First-principles data

* gas-phase reaction CoCp2 + SiCl(OSiH3)3 → CoCpCl + Si(OSiH3)3(cyclo[CHCHCHCHCH]), second reactant: a molecular model of a chloride; surface modeled: silica: ωB97X-D3(BJ) Co-C distance (reacting bond in the first reactant) 2.08 Å, Co-C Mayer bond order (reacting bond in the first reactant) 2.18, Hirshfeld charge on the Co in the first reactant 0.12 e, Si-Cl distance (reacting bond in the second reactant) 2.06 Å, Si-Cl Mayer bond order (reacting bond in the second reactant) 1.12, Hirshfeld charge on the Si at the reaction site in the second reactant 0.57 e
* α-quartz SiO2 in P3221, (C(O) + P(Si)) complex, net spin 1 μB at charge 0 and 0 μB at charge -1: DD-r2SCAN + one-dimensional multiphonon theory with HSE06 coupling (remark: depends on where the coupling is taken; such values missed their lab check badly, and real capture can be far faster) direct multiphonon capture cross-section at 300 K (electron capture at charge 0) 4.1e-23 cm²
* a free-standing (011) film of 8 cation layers cut from polar orthorhombic (Pca21) ZrO2, polar axis c, with 1 × (O replaced by NH) on each face per 38 Å² cell: one-shot HSE06 on r2SCAN+rVV10 orbitals and geometries (remark: this method missed its lab check; it may have no barrier to the lower form; sensitive to the arrangement of H; only metastable; the k-mesh can miss a band edge) ionisation energy (from the bulk band edge, polarization's positive face) 6.33 eV, ionisation energy (from the bulk band edge, polarization's negative face) 7.40 eV
* Hf-O bond cleavage in the Hf(OH)3-OY(OH)2(H2O) cluster model of doped or mixed HfO2 by H3PO4 in aqueous solution, 3 further explicit waters, etchant at 1 mol/L, a path on which the metal first binds the new group: ωB97M-V/C-PCM//B3LYP-D4 (remark: this method missed its lab check; the change with temperature is unreliable; the metal has fewer neighbors than in many solids, so may react far more easily than its film; the metal may hold too few waters; ωB97M-V's barriers on metals are below measured ones; forms with a further bridge, which can be much lower, were left out) log10 of the Eyring rate per bond in s⁻¹ (80 °C, 1 mol/L of etchant) 4.1, log10 of the Eyring rate per bond in s⁻¹ (160 °C, 1 mol/L of etchant) 5.6
* aqueous conversion of [Cu(NO3)(OH)(H2O)4] (octahedral, doublet, ligand bound by 1 O) to [Cu(NO3)(OH)(H2O)2] (square planar, doublet, ligand bound by 1 O), balanced by liquid water; ligand, in any protonation state: nitrate: ωB97M-V/SMD//B3LYP-D4 with no outer waters (remark: not checked against measurements) standard Gibbs energy change at 25 °C -5.9 kJ/mol
* clean AlN(10-10), etch step *AlCl2 + Cl2(g) → *AlCl2-Cl + Cl (on 1 Al and 1 N), where Cl is shared with Al (Cl2 splitting its Cl-Cl bond; once the site has reacted with 2 Cl2), 0.93 nm² cell: ωB97M-V//r2SCAN+rVV10 (remark: not checked against measurements; other bonds change too; the product is barely a minimum; the product isn't quite the equation's) reaction energy (from the separated reactants to the product) -3.20 eV
* amorphous In-Ga-Zn oxide (In:Ga:Zn = 1:1:4), O atom (neighbours Ga at 1.81 Å (which has 4 O), Ga at 1.85 Å (4 O), In at 2.52 Å (6 O); 2.66 Å from the defect) at interstitial H (charge -1; as H on metal; nearest metals Zn at 1.6 Å, Ga at 2.2 Å, Ga at 2.6 Å, Ga at 3.0 Å and Zn at 3.1 Å): HSE06 ΔSCF on r2SCAN geometries (remark: not checked against measurements; a learned potential made the glass; usually not the lowest form at this charge; includes a lasting rearrangement of the glass; without the cell's charged background, about 0.2 eV higher per unit of positive charge) core-level O 1s binding-energy shift (relative to its element's mean in the defect-free film) -0.42 eV
* ZnO, (Cu(Zn) + In(Zn)) complex, charge +1, spin 1/2, about C1 symmetry, nucleus: Cu with 4 O at 1.91 to 2.14 Å, part of the defect and with the most spin: HSE06 (remark: transition-metal guests' couplings missed their lab check; much of the isotropic part may be the PAW potential's error; the orbital term is left out, and may be large) isotropic ⁶³Cu hyperfine coupling a -216 MHz
* amorphous Ga-Zn-O with Ga:Zn = 1:5, Zn atom (bonded to 4 O at 1.91 to 2.06 Å), defect-free, quenched sample 5: LAK on r2SCAN geometries (remark: such values missed their lab check; a learned potential made the glass) quadrupole coupling C_Q of ⁶⁷Zn -21.8 MHz
* β-Si3N4 in P63/m, interstitial B: DD-RSH-CAM (remark: a lower state may be missing; the carriers may be the host's own; a charge may not be stable; this method missed its lab check) lowest stable charge -5 e
* clean Cu(111), band of the symmetric Mo-Cl stretch of Cl bonded to Cu and Mo (one mode per cell) at the reacting site after the step MoOCl4 → MoOCl3* + Cl*, 0.9 nm² cell: rev-vdW-DF2 (remark: the product may have lower forms) mean length of the stretching bonds 2.422 Å
* (10-10) surface of LaCl3, reaction La(CF3COO)3* → La vacancy + La(CF3COO)3(g) at a top La atom (originally bonded to 8 Cl), 1.96 nm² cell: rev-vdW-DF2//r2SCAN+rVV10 (remark: not checked against measurements) desorption energy of the etch product 4.56 eV
* layered hexagonal (held flat) ZnO with S on 8.33% of the anion sites, stress-free, Zn48O44S4 cell: PBEsol (remark: the same calculation in HSE06 missed its lab check) computed band gap (counting any defect levels) 0.9 eV
* [Au(SO4)2]³⁻(aq), linear, singlet, ligand bound by 2 sulfuryl O; ligand, in any protonation state: sulfate: B3LYP-D4/C-PCM with no outer waters highest harmonic wavenumber 1117 cm-1
* Ge(100)-(2×1):H with H–Ge–Ge–H dimers, Al atom (in C2H6Al; bonded to 2 C, and to Ge of the surface) of the adsorbed product of the step Ge-H* + AlMe3 → Ge-AlMe2* + CH4, coverage 0.78 per nm²: r2SCAN ΔSCF on r2SCAN+rVV10 geometries (remark: its lab check passed, but had no case like this; its calibration, in a metal, may not carry over; the product may have lower forms) core-level Al 2p3/2 binding energy (from the vacuum level of the adsorbate-free surface, calibrated to one measured line) 78.02 eV
* alpha-Al2O3, (C(Al) + Ca(Al)) complex, in its lowest form at each charge: r2SCAN (remark: not checked against measurements) lowest principal value of the elastic dipole (positive if it expands the crystal) (charge 0) 15.7 eV, middle principal value of the elastic dipole (positive if it expands the crystal) (charge 0) 23.0 eV, highest principal value of the elastic dipole (positive if it expands the crystal) (charge 0) 24.4 eV
* ZnTe, Ge(Zn) center, neutral: HSE06 (partly with r2SCAN force constants) + T-matrix and Boltzmann transport (remark: the same calculation in r2SCAN missed its lab check; from a small supercell, whose images affect the defect strongly) lattice thermal conductivity at 300 K (1e17 defects/cm³) 17.7 W/(m K), lattice thermal conductivity at 300 K (1e18 defects/cm³) 16.2 W/(m K), lattice thermal conductivity at 300 K (1e19 defects/cm³) 12.1 W/(m K), lattice thermal conductivity at 300 K (1e20 defects/cm³) 7.33 W/(m K), lattice thermal conductivity at 300 K (1e21 defects/cm³) 3.13 W/(m K)
* HfO2 in Pca21, (F(O) + N(O)) complex, charge +1, spin 1/2, on the O site with 3 Hf at a mean 2.10 Å and the O site with 3 Hf at a mean 2.10 Å, about C1 symmetry, nucleus: Hf with 5 O at 2.03 to 2.20 Å, 1 N at 2.16 Å and 1 F at 2.34 Å, 2.16 Å from the atom with the most spin: DD-PBE0 on HSE06 geometries (remark: the electron may be partly the host's own) net spin on the atom (in its Voronoi cell) -0.007 electrons
* bare Ru(0001), one impact of a neutral 50 eV Ar atom, incident along the normal, aimed at a point 0.1 Å from the middle of the widest gap between the top atoms, on a line that passes 1.46 Å from Ru at the top and 1.58 Å from Ru at the top, slab at 0 K, depths below the host's highest atom, negative above it: r2SCAN molecular dynamics (remark: one trajectory, not a mean) distance from the projectile to its nearest atom (at 28.8 fs) 1.66 Å, distance from the projectile to its nearest atom (at 38.7 fs) 1.52 Å, distance from the projectile to its nearest atom (at 59.6 fs) 2.49 Å, distance from the projectile to its nearest atom (at 87.7 fs) 2.87 Å, distance from the projectile to its nearest atom (at 114 fs) 3.44 Å, distance from the projectile to its nearest atom (at 140.1 fs) 4.31 Å
* gaseous SiH2(NsBu2), name: (di-sec-butylamido)dihydridosilicon: G0W0@ωB97X-D3(BJ)//ωB97X-D3(BJ) (remark: not checked against measurements) binding energy of occupied level 1 (counted from the highest, with levels of like energy grouped) 7.0 eV, binding energy of occupied level 2 (counted from the highest, with levels of like energy grouped) 8.6 eV, binding energy of occupied level 3 (counted from the highest, with levels of like energy grouped) 9.6 eV, binding energy of occupied level 4 (counted from the highest, with levels of like energy grouped) 11.1 eV, binding energy of occupied level 5 (counted from the highest, with levels of like energy grouped) 11.2 eV, binding energy of occupied level 6 (counted from the highest, with levels of like energy grouped) 11.8 eV
* SiBrI2 on the Mo/Si-terminated (110) surface of tetragonal MoSi2: rev-vdW-DF2 (remark: this method missed its lab check; some starts fell apart, so it may be short-lived) formation energy (against HBr(g), SiH4(g), HI(g) and H2(g)) -4.97 eV
* CdTe, (P(Te) + P(Te)) complex, charge +2, C1 symmetry: PBEsol at r2SCAN's lattice bond length P-P (at the defect, 64-site cell, one k-point) 2.218 Å
* aqueous conversion of [Sn(C6H4O2)2(H2O)2] (distorted octahedral, singlet, ligand bound by 4 phenolic O) to [Sn(C6H4O2)2(H2O)3] (pentagonal bipyramidal, singlet, ligand bound by 4 phenolic O), balanced by liquid water; ligand, in any protonation state: catecholate: r2SCAN-D4/SMD//B3LYP-D4 with no outer waters (remark: not checked against measurements) standard Gibbs energy change at 25 °C 20.8 kJ/mol
* SiCl4 adsorbed on Si-terminated PtSi(011) (axes b < a < c) carrying 17.7 preadsorbed Pt per nm², 1.58 nm² cell: r2SCAN+rVV10//rev-vdW-DF2 (remark: the same calculation in rev-vdW-DF2 missed its lab check on clean surfaces; it binds differently on the clean surface) change in adsorption energy from the clean surface (positive if weaker) -0.39 eV
* silicon oxidation by aqueous H2SO5 in the cluster approximation (Si-Si bond of SiH(OH)2-SiH3), 3 further explicit waters, etchant at 1 mol/L, its parts already together, an alternative to the lowest path found, multistep oxidation: LC-ωPBE-D3(BJ)/SMD//B3LYP-D4 (remark: this method missed its lab check) Gibbs energy barrier at 25 °C (largest rise from the reactants or any minimum reached first) 99.3 kJ/mol
* amorphous In-Ga-Zn oxide (In:Ga:Zn = 1:1:2), O atom (neighbours Zn at 1.85 Å (which has 3 O), Zn at 2.02 Å (4 O), Zn at 2.02 Å (4 O), In at 2.14 Å (5 O)), defect-free, quenched sample 7, rearranged to a lower form, 1 eV broadening, energy scale calibrated to ZnO's measured peak: r2SCAN with a full core hole (remark: such values missed their lab check; a learned potential made the glass) onset of the O K-edge absorption (where the cross-section reaches 0.25 Mb) 532.27 eV, centroid of the O K-edge absorption (over 528 to 548 eV) 538.74 eV, peak energy of the O K-edge absorption (1st of 3 peaks) 534.5 eV, peak energy of the O K-edge absorption (2nd of 3 peaks) 537.4 eV, peak energy of the O K-edge absorption (3rd of 3 peaks) 542.2 eV
* vapor-phase oxidative addition (OA) step Pt(CH2CHCH2)2 + N2H4 → Pt(CH2CHCH2)2(NH2)2: PBE0-D3(BJ)//ωB97X-D3(BJ) (remark: the same calculation in ωB97M-V missed its lab check on transition metals' reaction enthalpies; a species has a lower, rearranged form) reaction enthalpy at 298 K 30.1 kJ/mol
* Ta in Im-3m, S trapped at a vacancy: RPBE on rescaled r2SCAN geometries (remark: not checked against measurements) log10 of the vacancies per host atom needed to trap half of the S (100 °C) -35.4, log10 of the vacancies per host atom needed to trap half of the S (400 °C) -20.1, log10 of the vacancies per host atom needed to trap half of the S (800 °C) -13.1
* amorphous In-Ga-Zn-O (In:Ga:Zn = 3:2:1), O atom (neighbours Ga at 1.96 Å (which has 5 O), Zn at 1.97 Å (4 O), Zn at 2.04 Å (5 O), In at 2.32 Å (6 O)), defect-free, quenched sample 3, 1 eV broadening, energy scale calibrated to ZnO's measured peak: r2SCAN with a full core hole (remark: not checked against measurements; a learned potential made the glass) peak cross-section of the O K-edge absorption (1st of 3 peaks) 0.90 Mb, peak cross-section of the O K-edge absorption (2nd of 3 peaks) 0.94 Mb, peak cross-section of the O K-edge absorption (3rd of 3 peaks) 0.39 Mb
* Nb2N in P-31m, interstitial oxygen (O(i)) diffusion, in the slowest direction, along [001]: PBEsol + harmonic transition-state theory on rescaled r2SCAN geometries and vibrations (remark: not checked against measurements) log10 of the diffusivity in m²/s (100 °C) -44.1, log10 of the diffusivity in m²/s (400 °C) -27.1, log10 of the diffusivity in m²/s (800 °C) -19.2, activation energy of diffusion (Arrhenius slope at 400 °C) 2.82 eV, log10 of the diffusion prefactor D0 in m²/s (400 °C) -5.9
* intermediate in the aqueous cleavage of the Si-O bond of SiH(SiH3)2-OH (a cluster model of silicon) by OH⁻, 3 further explicit waters, etchant at 1 mol/L, associative path; at this point: adduct: ωB97M-V/SMD//B3LYP-D4 Si-O Wiberg bond order (bond to the leaving group) 0.47, intrinsic atomic orbital charge on the central Si 0.75 e, intrinsic atomic orbital charge on the leaving O -0.92 e
* Ta2Si in I4/mcm, free-standing (100) nanofilm (thickness 1.03 nm), 10 atomic layers, both faces Si-terminated: RPBE on rescaled r2SCAN geometries (remark: this method missed its lab check on elements' work functions) work function 4.43 eV